DFT results

At the rev-vdW-DF2//r2SCAN+rVV10 level, the reaction O-H* + HfCp2Cl2 → O-Hf(C5H5)Cl2* + CpH (HfCp2Cl2 = dichlorobis(cyclopentadienyl)hafnium) at a full inhibitor layer of bis(dimethylamino)dimethylsilane (bound by SiMe2(NMe2)2 + H* → SiC4H12N* + C2H7N; 1.7 per nm²) on amorphous HfO2 with 6.7 OH per nm² (1.19 nm² cell) (remark: not checked against measurements; from a constrained structure, not a true saddle; one patch of a glass that a learned potential made) shows an apparent barrier (transition state vs. separated reactants) of 1.97 eV, an activation barrier from the adsorbed state of 2.58 eV and a ΔE‡ shift of the TS level by the inhibitor (inhibited − uninhibited, best site on each) of 2.39 eV.

At the ωB97X-D3(BJ) level, gaseous AuCl(N2)⁺ (doublet, cation of: chloro(dinitrogen)gold) shows a Hirshfeld atomic charge of Au of 0.52 e, a Hirshfeld atomic charge of Cl of 0.25 e, a Hirshfeld charge on the dinitrogen ligand of 0.23 e, an Au Hirshfeld spin population of 0.20, a Cl Hirshfeld spin population of 0.79 and a Hirshfeld spin population on the dinitrogen ligand of 0.01.

According to r2SCAN + a Boltzmann size-effect model, C49-TiSi2 ((111) top surface, current along [10-1], single crystal with fully diffuse surfaces) (remark: not checked against measurements; its bulk resistivity comes from a calculation that missed its lab check) has a ρ_film (5 nm, 295 K) of 34.7 μΩ cm, a ρ_film (10 nm, 295 K) of 24.4 μΩ cm and a ρ_film (20 nm, 295 K) of 18.8 μΩ cm.

At the ωB97X-D3(BJ) level, the transition state of the gas-phase oxygen transfer MoO3 + CO → MoO2 + CO2 (triplet path) shows a Mo-O distance (breaking bond) of 2.00 Å, a Mayer bond order of the breaking Mo–O bond of 0.71, a length of the developing carbon–oxygen bond of 1.95 Å and a Mayer bond order of the developing carbon–oxygen bond of 0.23.

At the RPBE-D3//r2SCAN+rVV10 level, SiH3(NiPr2) on clean AlN(10-10) (coverage 1.08 per nm², intact) (remark: not checked against measurements; at best metastable, as a reacted form is lower in r2SCAN+rVV10) shows an adsorption energy E_ads (negative = exothermic) of -1.46 eV.

At the r2SCAN+rVV10 level, (Be, Zr)-codoped w-AlN with Be on 4.17% and Zr on 4.17% of cation sites (stress-free, one quasi-random Al44Be2Zr2N48 cell) (remark: not checked against measurements) shows a lattice parameter a of 3.118 Å and a c-axis lattice constant of 4.969 Å.

According to LAK + Boltzmann transport, bcc W(110) under a thin melt-quenched SiO2 layer (layer of 40 atoms per nm², mean of 2 samples, 114 Å² surface cell) (remark: the same calculation in r2SCAN missed its lab check; a learned potential made the layer) has a degree of diffuse electron scattering, 1 - p (0 when purely specular) of 0.619, a resistivity increase due to surface scattering times film thickness, per surface, for thick films, averaged over the direction of current flow of 10.10 μΩ cm nm, a dρ/d(1/t) per surface in the thick-film limit, J ∥ [001] of 13.59 μΩ cm nm and a dρ/d(1/t) per surface in the thick-film limit, J ∥ [1-10] of 6.59 μΩ cm nm.

According to r2SCAN+rVV10, In5 on S-deficient monolayer MoS2 (freestanding, one S vacancy per 16 top S sites) (lowest form found, unreacted with the surface) (remark: this method missed its lab check; the flat form isn't level) has a binding energy per atom relative to free atoms (positive = bound) of 2.27 eV.

According to DFT-HSE06, a substitutional silicon impurity at the zirconium site in HfZrO4 [P-1] (an ordered alloy) has a shortest Si–O bond length, q = +4 of 1.68 Å, an off-centre displacement of the Si atom at charge +4 of 0.57 Å, a shortest Si–O bond length, q = +2 of 1.65 Å, an off-centre displacement of the Si atom at charge +2 of 0.65 Å, a shortest Si–O bond length, q = 0 of 1.64 Å and an off-centre displacement of the Si atom at charge 0 of 0.53 Å.

According to DD-PBE0 on r2SCAN geometries, one Al interstitial in hydrogenated amorphous silicon carbide, a-SiC:H, at 42% H (mean over cells' lowest sites) (remark: not checked against measurements; the glass is a bond-switching model) has a (0/+) thermodynamic transition level above the valence band edge of 2.07 eV.

According to scalar-relativistic Hartree-Fock, the nickel–iodine neutral-atom pair in isolation (lowest electronic state found, head-on collision, by centre-of-mass energy) (remark: not checked against measurements) has a r_min at 1 eV of 2.016 Å, a r_min at 3 eV of 1.878 Å, a r_min at 10 eV of 1.638 Å, a r_min at 30 eV of 1.388 Å, a r_min at 100 eV of 1.105 Å and a r_min at 300 eV of 0.874 Å.

According to PBEsol ΔSCF on r2SCAN+rVV10 geometries, a Cl atom (in Cl4Ta; bonded to Ta, and to 2 Ru of the surface) of reacted TaCl5 (split into Cl4Ta (on Al and Ru) and Cl (on Al and Ru)) on RuAl(110) (clean surface) (coverage 1.00 per nm²) (remark: not checked against measurements; other products may be lower) has a Cl 2p3/2 XPS chemical shift (work function of the adsorbate-free surface added) from the average of the chemically distinct Cl atoms bonded to Ta in gas-phase TaCl5 of -2.33 eV.

At the binary-encounter-Bethe (BEB) theory on Hartree-Fock orbitals with an ωB97M-V threshold level, gaseous c-C3F6 (name: hexafluorocyclopropane) shows a maximum total ionisation cross section by electron impact of 9.66 Å².

According to DFT-r2SCAN, interstitial O in amorphous InGaZnO4 (at a site where it rests at charge 0 as a peroxide ion, with O bonded to Zn at 1.97 Å, Zn at 2.02 Å, In at 2.52 Å, and O bonded to Ga at 1.92 Å, In at 2.23 Å) (remark: a learned potential made the glass; not checked against measurements, and a related check on crystals missed; one site in one model) has a (2−/0) thermodynamic transition level above the valence band edge of 0.71 eV.

According to CCSD(T)//ωB97X-D3(BJ), gas-phase negative ion formation via e⁻ + ClCN → CN⁻ + Cl (parent molecule: cyanogen chloride) (remark: not checked against measurements) has a thermodynamic threshold energy at 0 K of 0.45 eV.

At the DFT (LDA) level, polar Pca2₁ HfO2 containing Gd on 6.25% of cation sites together with compensating O-site vacancies on 1.56% of O sites (stress-free, one quasi-random Hf30Gd2O63 cell, single domain, axis 1 the long one and 3 along the polarization as counted from fluorite) (remark: not checked against measurements) shows an elastic stiffness constant C11 of 403 GPa, an elastic stiffness constant C22 of 395 GPa, an elastic stiffness constant C33 of 385 GPa, an elastic stiffness constant C23 of 135 GPa, an elastic stiffness constant C13 of 133 GPa and an elastic stiffness constant C12 of 165 GPa.

According to DFT-HSE06, W_In with added H near the a-HfO2/a-In3GaZn2O8 interface (6.6 Å into the amorphous In3GaZn2O8 from interface 1) (remark: one site in one model; not checked against measurements) has a reaction energy of passivation with H2 as the atomic reservoir, E_F at midgap of amorphous In3GaZn2O8 (negative if exothermic) of -1.52 eV.

According to ωB97M-V/C-PCM//B3LYP-D4, the hydrolysis of the Si–O bond of Si(OSiH3)2(CH3)-OSiH3 (a low-k organosilicate cluster model) in aqueous solution (3 further explicit waters, in pure water, associative path) (remark: this method missed its lab check; the change with temperature is unreliable) has a base-10 logarithm of the per-bond Eyring rate (s⁻¹) in neat water at 80 °C of -7.1 and a base-10 logarithm of the per-bond Eyring rate (s⁻¹) in neat water at 160 °C of -5.3.

According to scalar-relativistic LDA, the aluminum–cobalt neutral-atom pair in isolation (lowest electronic state found, relative to the separate atoms) (remark: not checked against measurements) has an interatomic potential at 1.6 Å of 0.142 eV, an interatomic potential at 1.8 Å of -2.148 eV and an interatomic potential at 2 Å of -2.939 eV.

According to TASK on r2SCAN geometries, In-doped β-Ga2O3 (C2/m, 8.33% of Ga sites substituted, 3.2×10²¹ cm⁻³) (periodic array of neutral dopants, site beside 6 O, at the undoped r2SCAN lattice, no spin-orbit coupling) (remark: the same calculation in HSE06 missed its lab check) has a computed change in E_g with doping (host-like valence edge to host-like conduction edge) of 0.045 eV.

At the DFT-r2SCAN level, an unsupported (10-10) film with a thickness of 1.19 nm, made of Os [P63/mmc] (10 atomic layers, both faces Os-terminated and cut 0.79 Å above the next layer, 300 K, current along [1-210], by projection on atomic spheres) (remark: magnetic here, unlike the bulk, perhaps spuriously; functionals differ widely on its moments) shows a G_layer/G_total (ballistic, layer 1 from the top) of 13.3 %, a G_layer/G_total (ballistic, layer 2 from the top) of 10.4 %, a G_layer/G_total (ballistic, layer 3 from the top) of 9.2 %, a G_layer/G_total (ballistic, layer 4 from the top) of 8.2 % and a G_layer/G_total (ballistic, layer 5 from the top) of 8.9 %.

According to ωB97M-V//ωB97X-D3(BJ), gaseous SOF (name: fluorooxosulfur) has a ΔE_relax (cation, neutral geometry → cation geometry) of -0.30 eV and a change in anion energy upon geometry optimization from the neutral structure of -0.31 eV.

According to rev-vdW-DF2, CH2CHCH adsorbed on Si-terminated Mo5Si3(110) (remark: this method missed its lab check) has a ΔE_form (ref. CH4(g) and H2(g)) of 2.53 eV.

According to r2SCAN+rVV10, the reaction Sc(CH3)2* + F* → Sc vacancy + ScF(CH3)2(g) at a top Sc atom (originally bonded to 6 F) on ScF3(100) (6-fold coordinated site) (1.62 nm² cell) (remark: not checked against measurements; includes a rearrangement of the surface; the vacancy's form may be peculiar to r2SCAN+rVV10) has a desorption energy of the etching product of 4.31 eV.